Compound; Space group; System; Theory; Volume [Å³ per atom]
Ag5PO4F2; Amm2, No. 38; uniaxial [100] strain of -3%; HSE; 15
BaSr2Ca3 intermetallic; P4/mmm, No. 123; -; r²SCAN; 51
AgSeO2F; P2_1/m, No. 11; -; vdW-DF-cx; 16
Mg3Y2Co2 intermetallic; C2/m, No. 12; +4.5% equibiaxial strain in (010); MACE-MPA-0 (machine-learned potential); 22
Sn5Ge3Si4; P3m1, No. 156; -; r²SCAN; 27
Pt5Ni7; C222; -; MACE-MPA-0 (machine-learned potential); 13
potassium lithium cadmium sulfide KLiCdS2; C2/m, No. 12; -; LDA; 23
BaAgSn6 intermetallic; P4/mmm, No. 123; -; PET-OMAD-S (machine-learned potential); 29